First-principles data

Q: What does MACE-MPA-0 (machine-learned potential) give for HfZrTa2Si4 (Pmm2) (remark: without LO-TO splitting)?
A: The highest zone-center phonon frequency is 373 cm⁻¹.

Task: estimate the DFT-PBEsol result for CsGeCl3 (cesium germanium chloride) (Pm-3m, #221) (in the unit cell of CsGeBr3).
Answer: mean electron effective mass 0.23 electron masses

Task: estimate the DFT (LDA) result for Zn4SSe3 (P-6m2, #187) (remark: doubtful: it relaxed to a cell whose proportions differ from the given one's by over 8%).
Answer: volume 21.0 Å³ per atom

Q: What does revPBE give for a sheet of ZrTiBi2Br2?
A: The density of states within about 0.2 eV of the Fermi level is 0.637 states/eV per atom, the spin polarisation near the Fermi level is 11.41 % and the largest spin moment on one atom is 0.325 μB.

Task: estimate the EAM (force field) result for MoAg (P21/m, #11) (remark: doubtful).
Answer: bulk modulus 125 GPa

Task: estimate the PET-MAD-S 1.6+D3(BJ) (machine-learned potential) result for HfSnCl8 (P2).
Answer: volume 27.0 Å³ per atom

Q: What does DFT-r2SCAN give for La3TiAl2O9 (Cmmm, #65) (+1.6% (001) biaxial strain, out-of-plane dimension fixed)?
A: The net magnetic moment is 0.07 μB per atom.

Q: What does DFT (LDA) give for NbW (R-3m)?
A: The formation energy is 0.45 eV per atom.

Task: estimate the WC result for Ce2GdO3 (P-3m1, #164).
Answer: largest spin moment on one atom 6.815 μB

Task: estimate the DFT (LDA) result for NaGaSeTe (R3m, #160).
Answer: calculated band gap 0.00 eV

Task: estimate the PET-OMat-S (machine-learned potential) result for InGa4P2Sb3 (R3m, #160) ((0001) biaxial strain, ε = +1.5%).
Answer: volume 28.1 Å³ per atom

Task: estimate the MACE-MPA-0 (machine-learned potential) result for Ta3TiC4 (Cmmm, #65).
Answer: volume 10.9 Å³ per atom

When unstrained HgTe (phase not stated) is measured, the band gap is 0.0 eV (zero-gap material).
Task: estimate the BLYP result for wurtzite mercury telluride ((11-20) biaxial strain, ε = +2.4%).
Answer: calculated band gap 0.00 eV

Q: What does DFT-PBEsol give for AuCu3Sn4 (P-6m2, #187) (under +5.4% shear between [1-100] and [0001])?
A: The density of states within about 0.4 eV of the Fermi level is 0.343 states/eV per atom, the energy relative to the unstrained cell is 8.318 meV/atom and the shear stress is 2.678 GPa.

Experiment gives unstrained TiO2 (phase not stated) a band gap of 3.2 eV (bulk).
Task: estimate the DFT-PBE result for TiO2 (titanium dioxide) (P42/nmc, #137) (in the unit cell of ZrO2).
Answer: calculated band gap 1.69 eV

Task: estimate the WC result for Pb2ZrTiO6 (I4mm).
Answer: hole mass (harmonic mean over directions) 0.502 m_e

Q: What does DFT-PBEsol give for YPt2InP (P4/nmm) (at 15 GPa)?
A: The lattice constant a is 4.211 Å, the lattice constant c is 9.851 Å, the density is 11.88 g/cm³, the mean distance to the nearest neighbour is 2.557 Å, the shortest distance from Pt to its first shell of neighbours is 2.292 Å and the longest distance from Pt to its first shell of neighbours is 2.588 Å.

Q: What does DFT-PBE give for CuGaSSe (Pmm2, #25)?
A: The density is 4.817 g/cm³ and the mean distance to the nearest neighbour is 2.353 Å.

Task: estimate the DFT-PBEsol result for K2LiMnF6 (Fm-3m).
Answer: density of states within about 0.2 eV of the Fermi level 0.440 states/eV per atom, spin polarisation near the Fermi level 100 % and largest spin moment on one atom 3.634 μB

Q: What does DFT-PBE give for SnFeGe (Ima2, #46) (collinear AFM, moments changing sign from one (110) plane to the next)?
A: The density is 8.117 g/cm³ and the mean distance to the nearest neighbour is 2.640 Å.

Task: estimate the DFT-PBE result for BaCuOF (P4/nmm, #129).
Answer: mean electron effective mass 0.43 electron masses

Q: What does DFT-PBE give for V4Mn3Fe5 (P63/mmc, #194)?
A: The net magnetic moment is 0.09 μB per atom.

Experimentally, CsI (Pm-3m) has a Poisson's ratio of 0.26 (CsCl type), a longitudinal speed of sound of 2.212 km/s (CsCl structure, polycrystal, derived from elastic constants and density, VRH average), a transverse speed of sound of 1.276 km/s (CsCl type, 286 K, Hill average from single-crystal constants, ultrasonic pulse) and a Debye temperature of 102 K.
Q: What does DFT-PBE give for CsCl-type cesium iodide?
A: The Poisson's ratio (Hill average) is 0.266, the longitudinal speed of sound in a polycrystal is 2.013 km/s, the transverse speed of sound in a polycrystal is 1.136 km/s and the elastic Debye temperature is 101.5 K.

Q: What does DFT-PBE give for Ga2CS (R3m, #160) (+2% uniaxial deformation along [0001])?
A: The calculated band gap is 0.94 eV.